DFT results

A surface Hf atom (bonded to 3 O and 4 F, and to N of the adsorbate; 2.1 Å below the adsorbate-free surface's top heavy atom) beside intact adsorbed pyridine on surface-fluorinated (1̄11)-oriented monoclinic HfO₂ (fluorine areal density 18.3 nm⁻²) (θ = 0.76 nm⁻²) was studied in r2SCAN+rVV10 (remark: the surface is metastable, as it has a lower form; a bond of the surface opens), where its shortest bond length Hf-O equals 1.96 Å, its longest bond length Hf-O equals 2.27 Å, its shortest bond length Hf-F equals 2.04 Å, its longest bond length Hf-F equals 2.42 Å and its bond length Hf-N (to the adsorbate) equals 2.39 Å.